Cl on O's site in amorphous InGaZnO4, at an O site originally bonded to Ga at 1.93 Å, Zn at 1.95 Å, Ga at 1.97 Å
functional: DD-PBE0
remark: a learned potential made the glass; not checked against measurements; one site in one model; includes a lasting rearrangement of the glass
E_c − ε(1+/1−): -0.59 eV